Simulation summary

| formula | space group | system | theory | result |
|---|---|---|---|---|
| tetragonal MgBa₂S₂Br₂ | I4/mmm, #139 | - | WC | calculated E_g^dir 2.781 eV |
| TiNi5As | P4/mmm | - | r2SCAN | E_f -0.3 eV atom⁻¹ |
| tetragonal Mg₂Pb₂SeTe₃ | P-4m2, #115 | - | HSE06 | calculated band gap E_g 1.1 eV |
| PbPd6Bi | Cmmm | P4/mmm order | r2SCAN | near-Fermi-level density of states (DOS, window half-width ≈ 0.4 eV) 0.428 states/eV per atom |